Simulation summary

Crystal; System; Functional; Remark; Result
elementary step Rh(CH2CHCH2)3* + H* → Rh(CH2CHCH2)2* + CH3CHCH2* on Rh(100); -; harmonic transition-state theory on rev-vdW-DF2; "this method missed its lab check on barriers; a bond is so stretched that an adsorbate may be little more than its pieces; the saddle is only one stage's, and another may be higher; the barrier may be far too high, as the path may not begin at the reactant's lowest pose; the path may not begin at the reactant's pose; DFT didn't follow the whole path; the saddle is mainly another motion than the bond's breaking"; "log10 of the forward rate constant in s⁻¹ (200 °C, per site at unit coverages) 0.6; log10 of the forward rate constant in s⁻¹ (300 °C, per site at unit coverages) 2.7; log10 of the forward rate constant in s⁻¹ (400 °C, per site at unit coverages) 4.2"
CH2OH* dissociation to HCHO* + H* at the (100) surface of iridium; -; harmonic transition-state theory on RPBE//rev-vdW-DF2; -; "log10 of the forward rate constant in s⁻¹ (200 °C) 8.1; log10 of the forward rate constant in s⁻¹ (300 °C) 8.9; log10 of the forward rate constant in s⁻¹ (400 °C) 9.5; log10 of the backward rate constant in s⁻¹ (300 °C, per site at unit coverages) 6.3"
reaction MoCp(CO)2(NO)* + O* → MoCp(CO)(NO)* + CO2* on Mo(111); -; harmonic transition-state theory on optB88-vdW//rev-vdW-DF2; "the same calculation in rev-vdW-DF2 missed its lab check on barriers; an adsorbate's ring lies on the surface, and has nearly left its metal; a much lower path may exist; the path's real top is probably higher; only an estimate, as no saddle converged"; "log10 of the forward rate constant in s⁻¹ (200 °C, per site at unit coverages) -17.1; log10 of the forward rate constant in s⁻¹ (300 °C, per site at unit coverages) -11.9; log10 of the forward rate constant in s⁻¹ (400 °C, per site at unit coverages) -8.3"
elementary step SiH4* → SiH3* + H* at the Si/Ti-terminated (0001) surface of Ti5Si3; -; harmonic transition-state theory on rev-vdW-DF2; "this method missed its lab check on barriers; the program warned about an electronic state; it probably has a faster way to split"; "log10 of the forward rate constant in s⁻¹ (200 °C) 9.0; log10 of the forward rate constant in s⁻¹ (300 °C) 9.7; log10 of the forward rate constant in s⁻¹ (400 °C) 10.3; log10 of the backward rate constant in s⁻¹ (300 °C, per site at unit coverages) 0.6; log10 of the reaction probability per collision from the gas (300 °C) 0.0"
adsorbed AlH(CH3)2 splitting into adsorbed AlH(CH3) and adsorbed CH3 on the Al-terminated (110) facet of Al3Ta, precovered with 8.6 CH3 nm⁻²; lateral cell area: 1.4 nm²; harmonic transition-state theory on RPBE//rev-vdW-DF2; "an adsorbed state may be short-lived; the layer has a lower arrangement that the search missed; the surface itself rearranges; the layer rearranges into a higher form than its reference, and a lower one may exist; only an estimate, as no saddle converged; may be too fast, as any rise to the separated fragments isn't counted; a reactant or product has no intact minimum"; "log10 of the forward rate constant in s⁻¹ (200 °C) -9.1; log10 of the forward rate constant in s⁻¹ (300 °C) -5.9; log10 of the forward rate constant in s⁻¹ (400 °C) -3.6"
AlH2Cl* → AlH2* + Cl* on the Al-terminated NiAl(100) surface; -; harmonic transition-state theory on rev-vdW-DF2; "this method missed its lab check on barriers; an earlier saddle may be higher"; "log10 of the forward rate constant in s⁻¹ (200 °C) 10.2; log10 of the forward rate constant in s⁻¹ (300 °C) 10.5; log10 of the forward rate constant in s⁻¹ (400 °C) 10.7; log10 of the backward rate constant in s⁻¹ (300 °C, per site at unit coverages) 8.6; log10 of the reaction probability per collision from the gas (300 °C) 0.0"
the reaction CH3CHCHC(CH3)O* → CH3CCHC(CH3)O* + H* on Al/Cu-terminated η2-CuAl(001) (axes b < c < a); -; harmonic transition-state theory on r2SCAN+rVV10//rev-vdW-DF2; the same calculation in rev-vdW-DF2 missed its lab check on barriers; "log10 of the forward rate constant in s⁻¹ (200 °C) -1.7; log10 of the forward rate constant in s⁻¹ (300 °C) 1.0; log10 of the forward rate constant in s⁻¹ (400 °C) 3.0; log10 of the backward rate constant in s⁻¹ (300 °C, per site at unit coverages) 8.5; log10 of the reaction probability per collision from the gas (300 °C) 0.0"
reaction Al(acac)I* → Al(acac)* + I* on Al/Cu-terminated θ-CuAl2(101); acac: acetylacetonate; harmonic transition-state theory on rev-vdW-DF2; this method missed its lab check on barriers; "log10 of the forward rate constant in s⁻¹ (200 °C) 9.9; log10 of the forward rate constant in s⁻¹ (300 °C) 10.8; log10 of the forward rate constant in s⁻¹ (400 °C) 11.4; log10 of the backward rate constant in s⁻¹ (300 °C, per site at unit coverages) 12.9"
Al(CH3)2Cl* → Al(CH3)Cl* + CH3* on N(CH3)2-precovered (4.3 nm⁻²) Al/Sc-terminated Al3Sc(111); lateral cell area: 1.16 nm²; harmonic transition-state theory on optB88-vdW//rev-vdW-DF2; "the same calculation in rev-vdW-DF2 missed its lab check on clean surfaces' barriers; the surface itself rearranges; the layer rearranges into a higher form than its reference, and a lower one may exist; an adsorbed state may be short-lived; the saddle has no imaginary mode on a rigid slab; may be too fast, as any rise to the separated fragments isn't counted"; "log10 of the forward rate constant in s⁻¹ (200 °C) -12.7; log10 of the forward rate constant in s⁻¹ (300 °C) -8.5; log10 of the forward rate constant in s⁻¹ (400 °C) -5.5"
detachment of CH3 from surface-bound Al(CH3), with both CH3 and Al staying adsorbed, on Al/Ru-terminated RuAl(110); -; harmonic transition-state theory on r2SCAN+rVV10//rev-vdW-DF2; "the same calculation in rev-vdW-DF2 missed its lab check on barriers; the slab's lower magnetic state isn't used"; "log10 of the forward rate constant in s⁻¹ (200 °C) 1.7; log10 of the forward rate constant in s⁻¹ (300 °C) 3.4; log10 of the forward rate constant in s⁻¹ (400 °C) 4.7; log10 of the backward rate constant in s⁻¹ (300 °C, per site at unit coverages) 7.3"
SiH2Cl2* → SiH2Cl* + Cl* on the Si-terminated NiSi2(111) surface with 7.8 CO/nm² preadsorbed; lateral cell area: 1.15 nm²; harmonic transition-state theory on RPBE//rev-vdW-DF2; "the surface itself rearranges; the layer rearranges into a lower form than its reference; an adsorbed state may be short-lived; the layer has a lower arrangement that the search missed; counts from the reactant's rearranged layer; the top may be too high, as its layer is in a higher form than the reactant's; the layer is metastable; the reactant is unbound in this method, so this means little"; "log10 of the forward rate constant in s⁻¹ (200 °C) 4.0; log10 of the forward rate constant in s⁻¹ (300 °C) 5.4; log10 of the forward rate constant in s⁻¹ (400 °C) 6.3"
elementary step *Al(CH3) + *H → *Al + *CH4 on the Al-terminated (10-11) surface of Ni2Al3; -; harmonic transition-state theory on rev-vdW-DF2; this method missed its lab check on barriers; "log10 of the forward rate constant in s⁻¹ (200 °C, per site at unit coverages) -6.1; log10 of the forward rate constant in s⁻¹ (300 °C, per site at unit coverages) -2.7; log10 of the forward rate constant in s⁻¹ (400 °C, per site at unit coverages) -0.4; log10 of the backward rate constant in s⁻¹ (300 °C, per site at unit coverages) -1.5"